Calculations on hexagonal MoP (+1.6% uniaxial strain along [0001], other dimensions held) with PBEsol yield a ρλ perpendicular to the c-axis of 12.61 10⁻¹⁶ Ω m², a c-axis resistivity scaling figure of merit (ρ0λ) of 8.984 10⁻¹⁶ Ω m², an E(ε) − E(0) of 5.750 meV atom⁻¹ and a uniaxial normal stress (compression negative) of 7.908 GPa.

With optB86b-vdW, we obtain for B2 AlCo a volume of 11.4 Å3/atom.